DFT results

formula  symmetry  case  method  remark  result
hydroxylated wurtzite ZnO(10-10), with 3.0 terminal OH, 3.0 bridging OH and 3.0 H2O per nm²  -  etch step *Zn + *OH + HI(g) → *Zn-I + H2O(g) (HI turning OH into H2O), supercell cross-section 1.34 nm²  RPBE//r2SCAN+rVV10  not checked against measurements  adsorption energy before reaction (negative if bound) 0.24 eV; reaction energy (from the separated reactants to the separated products) -0.91 eV; reaction energy (from the separated reactants to the adsorbed products, before desorption) -0.41 eV; desorption energy of the gaseous product -0.50 eV
initially bare Ge(100), with buckled dimers (p(2×2)), then modified (added Cl: 4.7 per nm²)  -  recoil ejection of Cl from the surface, kick along the outward normal to the Cl atom, which has 1 Cl-Ge bond to the surface and is outermost, 1.28 nm² cell at 0 K  r2SCAN  this method missed its lab check on differences between elements' cohesive energies  frozen-atom removal energy (to take neutral Cl far away with every atom frozen) 3.54 eV
α-cristobalite SiO2(101) surface with 4.9 single silanol groups/nm²  -  reaction Zn-O-H* + TiCl4 → Zn-O-TiCl3* + HCl (next cycle's ligand exchange; following O-H* + ZnMe2 → O-ZnMe* + CH4 and then O-ZnMe* + H2O → O-Zn(OH)* + CH4; the grafted Zn is bonded to one O and one OH of the surface), slab area 1.63 nm² per cell  HSE06-D3(BJ)//r2SCAN+rVV10 with a ωB97M-V cluster correction  not checked against measurements; other bonds change too  reaction energy (from the separated reactants to the separated products) -0.68 eV; reaction energy (from the separated reactants to the adsorbed products, before desorption) -0.95 eV; desorption energy of the gaseous product 0.27 eV
hydroxylated bixbyite Y2O3(111), with 3.1 bridging OH per nm², after adsorbing 1.0 HCl per nm²  -  1.94 nm² cell  r2SCAN+rVV10  a rebuilt layer, which a real surface needn't reach  highest occupied level of the slab's upper half (relative to vacuum) -5.48 eV; lowest unoccupied level of the slab's upper half (relative to vacuum) -1.21 eV
aluminum nitride (AlN)  -  N vacancy defect neighboring Mg at the Al position (Vac_N–Mg_Al), charge -1, spin 1/2, about Cs symmetry, nucleus: N with 4 Al at 1.88 to 1.90 Å, 1.9 Å from the atom with the most spin, mean of 2 alike  HSE06  -  principal ¹⁴N hyperfine value (smallest in size) 11.5 MHz; principal ¹⁴N hyperfine value (middle in size) 11.7 MHz; principal ¹⁴N hyperfine value (largest in size) 14.9 MHz; core-polarization part of the isotropic ¹⁴N hyperfine coupling -0.77 MHz
hexagonal silicon carbide (SiC)  P6_3mc, No. 186  substitutional Te on the Si site at the (5,3) triple Shockley stacking fault on the (0001) plane, 4H, Zhdanov notation read toward the Si face, charge state 0, relative to the same defect on the bulk cubic site  HSE06 on r2SCAN geometries (VASP)  not checked against measurements  site energy (0.9 Å from the fault's middle towards the anion face, in cubic stacking) -0.276 eV; site energy (1.6 Å from the fault's middle towards the cation face, in hexagonal stacking) -0.137 eV; site energy (3.5 Å from the fault's middle towards the anion face, in cubic stacking) -0.357 eV
β-silicon nitride  -  As at the N position (As_N), 6h N site, -2 charge state, off-site relaxed As, carrier–phonon scattering neglected, defect density 1×10²⁰ /cm³, isotropic average  r2SCAN + T-matrix and Boltzmann transport  this method missed its lab check on dopants that give free carriers; the defect's scattering is probably a little low; may not be converged in the phonon mesh; this method makes the pure crystal's conductivity far too high  added thermal resistivity at 300 K 11 m K/kW
cluster of 5 Ag atoms on the bare RuAl(110) surface  -  energetically best mounded or standing shape  PBEsol  -  shortest Ag-Ag distance within the cluster 2.73 Å; shortest distance to a surface Al atom 2.65 Å; net Bader charge on the cluster -0.69 e; net Hirshfeld spin moment on the cluster 0.0 μB; adhesion energy against the free cluster frozen in this shape (positive if bound) 8.29 eV
NiI2* → NiI* + I* on the Al-terminated Ni2Al3(10-11) surface  -  -  harmonic transition-state theory on optB88-vdW//rev-vdW-DF2  the same calculation in rev-vdW-DF2 missed its lab check on barriers  log10 of the forward rate constant in s⁻¹ (200 °C) 11.6; log10 of the forward rate constant in s⁻¹ (300 °C) 11.8; log10 of the forward rate constant in s⁻¹ (400 °C) 11.8; log10 of the backward rate constant in s⁻¹ (300 °C, per site at unit coverages) 11.1
substitutional Co–Se vacancy complex, with Co at the Mo site, in freestanding monolayer 2H-MoSe2  -  -  rev-vdW-DF2  a lower bound, as the guest's own compounds aren't counted; not checked against measurements  formation energy when neutral (Mo-rich, with Co from hcp Co) 3.42 eV; formation energy when neutral (Se-rich, with Co from hcp Co) 2.50 eV
acid hydrolysis of the Si–N bond in the SiCN cluster model SiF3-NHCH3 by aqueous H3O⁺  -  3 additional explicit H₂O, etchant at 1 mol L⁻¹, associative reaction path  r2SCAN-D4/SMD//B3LYP-D4  this method missed its lab check; the change with temperature is unreliable; probably too high, as the hydronium must stay beside the bond; ωB97M-V's Si-N barriers are far below those from measured etch rates  log10 of the Eyring rate per bond in s⁻¹ (80 °C, 1 mol/L of etchant) 3.9; log10 of the Eyring rate per bond in s⁻¹ (160 °C, 1 mol/L of etchant) 4.9
amorphous Ga-Zn oxide (Ga:Zn = 2:1)  -  Ga atom (bonded to 4 O; 3.27 Å from the defect) at an O vacancy (charge +2; the missing O was bonded to 3 Ga; nearest metals Ga at 1.7 Å, Ga at 1.9 Å, Ga at 2.5 Å, Ga at 3.3 Å and Zn at 3.3 Å)  HSE06 on r2SCAN geometries  such values missed their lab check; a learned potential made the glass; includes a lasting rearrangement of the glass  quadrupole coupling C_Q of ⁷¹Ga 21.4 MHz